| Crystal | Symmetry | Case | Theory | Remark | Net spin moment of the cell [μB] | Largest spin moment on one atom [μB] |
|---|---|---|---|---|---|---|
| Ca₃Sn₂O₇ | Cmc2₁ | N_O (next to 2 Ca and 2 Sn), 1 in every 14 substituted | r2SCAN | - | 1 | 0.585 |
| GeAs2Te4 | R-3m | W substituting for Ge, 1 in 4 | r2SCAN+rVV10 | doubtful: the moment doesn't fit the electron count, so bands are partly filled on this k-mesh | 3.34 | 2.002 |
| Cd₇HgS₂Se₆ | P3m1 | neutral Hg_S (next to 3 Cd and 1 Hg), supercell size: 32 atoms | WC | - | 0.000 | 0.000 |
| MgGeP2 | I-42d | Nb substituting for Ge, 1 in 8 | LDA | - | 0.988 | 0.589 |
| Mn₅Fe₃ | Cmmm | neutral Nᵢ, supercell size: 32 atoms | HSEsol | doubtful: the result may owe much to the strain of another method's geometry | 108.3 | 3.758 |
| NaHClBr | Cm | S substituting for Br, 1 in 9 | r2SCAN | - | 1 | 0.439 |
| Sn₅Ge₄Si₃ | P3m1 | Mn_Si (next to 3 Ge and 1 Sn), 1 in every 9 substituted | r2SCAN | doubtful: the moment doesn't fit the electron count, so bands are partly filled on this k-mesh | 3.667 | 4.121 |
| Cd₄Zn₄S₅Te₃ | P3m1 | neutral V_Zn (next to 3 S and 1 Te), supercell size: 48 atoms | r2SCAN | doubtful: the moment doesn't fit the electron count, so bands are partly filled on this k-mesh | 1.111 | 0.162 |
| InS | - | Ge_In in a sheet, 1 in every 18 substituted | r2SCAN | doubtful | 0.500 | 0.074 |
| 3R-MoS₂ | R3m | Bi_Mo, 1 in every 12 substituted | LDA | doubtful | 0.417 | 0.099 |
| Cs₃Bi₂Cl₉ | P321 | Cd_Bi, 1 in every 4 substituted | PBEsol | doubtful: the moment doesn't fit the electron count, so bands are partly filled on this k-mesh | 0.549 | 0.049 |
| α′-Ga₂S₃ | Cc | Pb_Ga (site 2 of 2), 1 in every 12 substituted | r2SCAN | - | 1 | 0.240 |